First-principles data

Y3Se4 in I4/mmm was studied in r2SCAN+rVV10, where its unscreened Drude ħω_p equals 3.57 eV, its lowest of the three principal unscreened plasma energies equals 3.04 eV, its energy of the lowest plasmon mode equals 1.45 eV, its energy width of the transparent range above the plasmon equals 0.84 eV, its percentage of solar radiation absorbed by an opaque slab equals 65 % and its luminous transmittance of a 10 nm thick film equals 79 %.
Y₃ZnS₂ in Immm was studied in DFT (r2SCAN), where its unscreened Drude ħω_p equals 3.25 eV, its lowest of the three principal unscreened plasma energies equals 3.01 eV, its energy of the lowest plasmon mode equals 15.55 eV, its percentage of solar radiation absorbed by an opaque slab equals 53 %, its luminous transmittance of a 10 nm thick film equals 36 % and its width of the hyperbolic frequency range equals 0.00 eV.
Sc₅TiRh₆ in Cmmm was studied in DFT (r2SCAN), where its unscreened Drude ħω_p equals 4.22 eV, its lowest of the three principal unscreened plasma energies equals 4.00 eV, its energy of the lowest plasmon mode equals 10.96 eV, its −ε_1/ε_2 at 633 nm equals 0.29, its percentage of solar radiation absorbed by an opaque slab equals 44 % and its luminous transmittance of a 10 nm thick film equals 39 %.
Within DFT (r2SCAN), Cu₄AuGe in Imma is found to have an unscreened Drude ħω_p of 6.89 eV, a lowest of the three principal unscreened plasma energies of 6.30 eV, an energy of the lowest plasmon mode of 13.44 eV, a −ε_1/ε_2 at 633 nm of 1.0, a percentage of solar radiation absorbed by an opaque slab of 26 % and a luminous transmittance of a 10 nm thick film of 29 %.
Within DFT (r2SCAN), VMn3Rh4 in Pmmm is found to have an unscreened Drude ħω_p of 3.62 eV, a lowest of the three principal unscreened plasma energies of 2.77 eV, an energy of the lowest plasmon mode of 9.20 eV, a −ε_1/ε_2 at 633 nm of 0.11, a percentage of solar radiation absorbed by an opaque slab of 38 % and a luminous transmittance of a 10 nm thick film of 17 %.
Within DFT (r2SCAN), HfMo₇ in Im-3m is found to have an unscreened Drude ħω_p of 7.01 eV, an energy of the lowest plasmon mode of 11.21 eV, a −ε_1/ε_2 at 633 nm of 0.07, a percentage of solar radiation absorbed by an opaque slab of 32 %, a luminous transmittance of a 10 nm thick film of 13 % and an avg. Im ε_inter for λ from 800 to 2500 nm of 38.
Pt₅Cu₃ in R-3m was studied in DFT (r2SCAN), where its unscreened Drude ħω_p equals 6.71 eV, its −ε_1/ε_2 at 633 nm equals 0.95, its percentage of solar radiation absorbed by an opaque slab equals 24 %, its luminous transmittance of a 10 nm thick film equals 24 % and its avg. Im ε_inter for λ from 800 to 2500 nm equals 44.
WCoB in Pnma was studied in DFT (r2SCAN), where its unscreened Drude ħω_p equals 1.95 eV, its lowest of the three principal unscreened plasma energies equals 1.65 eV, its percentage of solar radiation absorbed by an opaque slab equals 40 %, its luminous transmittance of a 10 nm thick film equals 15 %, its width of the hyperbolic frequency range equals 0.00 eV and its avg. Im ε_inter for λ from 800 to 2500 nm equals 48.